Computed values

With r²SCAN+rVV10, we obtain for Na2Sn2O3 (I213) a mass per unit volume of 4.89 g cm⁻³, a formation energy ΔE_cp relative to the most competing phases of 138 meV/atom and a cohesive energy of the solid of 4.09 eV/atom.
Calculations on Li2CaSnGeTe4 (Cm) with r²SCAN with spin-orbit coupling yield an E_g (r2SCAN+SOC) of 1.01 eV.
With r²SCAN+rVV10, we obtain for PbSnO3 (lead tin oxide) (R-3) a mass per unit volume of 7.58 g cm⁻³, a formation energy ΔE_cp relative to the most competing phases of 30 meV/atom and a cohesive energy of the solid of 4.69 eV/atom. When PbSnO3 (phase not stated) is measured, the density is 8.1 g/cm³.
With HSE06, we obtain for In7B6Se6 (R-3) a theoretical band gap E_g of 0.54 eV.